Simulation summary

| Crystal | Space group | Case | observed | Method | Remark | Result |
|---|---|---|---|---|---|---|
| Ag2BiGaSe4 | P1 | Cm order | - | DFT-r2SCAN | - | ρ 7.410 g cm⁻³; mean distance to the closest neighbouring atom 2.678 Å |
| tetragonal intermetallic La₄Pd₅In | P4/mmm, No. 123 | - | - | DFT-r2SCAN | - | ρ 8.582 g cm⁻³; mean distance to the closest neighbouring atom 3.070 Å; lattice constant a 3.595 Å; c 18.01 Å; mean distance d_avg of the 8 nearest atoms from the La site 3.170 Å |
| monoclinic MgGeIn₂Ga₂O₈ | Cm, No. 8 | - | - | DFT-r2SCAN | - | ρ 5.939 g cm⁻³; mean distance to the closest neighbouring atom 1.950 Å; lattice constant a 9.911 Å; b 6.447 Å; c 6.163 Å; conventional unit-cell parameter β 122.5 degrees |
| tetragonal intermetallic VNbMoRu₃ | P4mm, No. 99 | - | - | DFT-r2SCAN | - | ρ 10.25 g cm⁻³; mean distance to the closest neighbouring atom 2.620 Å; lattice constant a 2.908 Å; c 10.40 Å; mean distance d_avg of the 12 nearest atoms from the Mo site 2.781 Å |
| cubic intermetallic HfPd₄Zn | F4̄3m, No. 216 | - | - | DFT-PBEsol | - | ρ 11.61 g cm⁻³; mean distance to the closest neighbouring atom 2.712 Å; lattice constant a 7.262 Å; mean distance d_avg of the 6 nearest atoms from the Pd site 2.568 Å |
| tetragonal intermetallic Cr₂Ni₃ | I4/mmm, No. 139 | - | - | DFT-PBEsol | - | ρ 8.799 g cm⁻³; mean distance to the closest neighbouring atom 2.419 Å; lattice constant a 2.419 Å; c 18.06 Å; mean distance d_avg of the 12 nearest atoms from the Ni site 2.465 Å |
| tetragonal GeH₈ | I4̄m2, No. 119 | external pressure of 1 GPa | - | HSE06+D3 | - | ρ 1.443 g cm⁻³; mean distance to the closest neighbouring atom 1.177 Å; mean distance d_avg of the 4 nearest atoms from the Ge site 1.522 Å |
| Ru2Co4Ag | R3m | - | - | DFT-PBEsol | - | ρ 10.55 g cm⁻³; mean distance to the closest neighbouring atom 2.476 Å; lattice constant a 2.597 Å; c 44.11 Å; mean distance d_avg of the 12 nearest atoms from the Ag site 2.702 Å |
| tetragonal Mg₂SnSe₄ (magnesium tin selenide) | I4̄2m, No. 121 | - | - | DFT-HSE06 | - | ρ 3.945 g cm⁻³; mean distance to the closest neighbouring atom 2.547 Å; lattice constant a 6.069 Å; c 11.05 Å; mean distance d_avg of the 3 nearest atoms from the Se site 2.566 Å |
| cubic SnPo | F4̄3m, No. 216 | - | - | DFT-r2SCAN | - | ρ 5.627 g cm⁻³; mean distance to the closest neighbouring atom 3.155 Å; lattice constant a 7.286 Å; mean distance d_avg of the 4 nearest atoms from the Sn site 3.155 Å |
| rhombohedral InAl₃BSb₅ | R3m, No. 160 | - | - | DFT-r2SCAN | - | ρ 4.762 g cm⁻³; mean distance to the closest neighbouring atom 2.582 Å; lattice constant a 4.301 Å; c 53.23 Å; average distance from the Sb site to its first coordination shell 2.646 Å |
| orthorhombic Hf₂ZrVO₈ (hafnium zirconium vanadium oxide) | Pmm2, No. 25 | - | - | DFT-PBEsol | - | ρ 4.492 g cm⁻³; mean distance to the closest neighbouring atom 1.916 Å; lattice constant a 3.940 Å; b 6.353 Å; c 9.261 Å; mean distance d_avg of the 5 nearest atoms from the V site 1.888 Å |
| tetragonal intermetallic Mn₂FeZn₃ | P4/mmm, No. 123 | - | - | DFT-PBEsol | not the ground state | ρ 8.005 g cm⁻³; mean distance to the closest neighbouring atom 2.588 Å; lattice constant a 2.628 Å; c 21.74 Å; mean distance d_avg of the 14 nearest atoms from the Zn site 2.751 Å |
| orthorhombic intermetallic TiNb₂Mo₉ | Immm, No. 71 | - | - | DFT-r2SCAN | - | ρ 9.514 g cm⁻³; mean distance to the closest neighbouring atom 2.722 Å; lattice constant a 4.477 Å; b 8.992 Å; c 9.515 Å; mean distance d_avg of the 14 nearest atoms from the Nb site 2.934 Å |
| monoclinic Pb₄Hg₄Se₂Te₃S₃ | Pm, No. 6 | - | - | DFT-PBEsol | - | ρ 8.628 g cm⁻³; mean distance to the closest neighbouring atom 2.776 Å; lattice constant a 7.406 Å; b 4.183 Å; c 14.31 Å; conventional unit-cell parameter β 100.1 degrees |
| cubic Sc2O3 | Ia-3 | - | density = 3.86 g/cm³ (cubic, 293 K), a = 9.81 Å (body-centred cubic) | DFT-r2SCAN | - | ρ 3.816 g cm⁻³; mean distance to the closest neighbouring atom 2.092 Å; lattice constant a 9.866 Å; mean distance d_avg of the 6 nearest atoms from the Sc site 2.126 Å |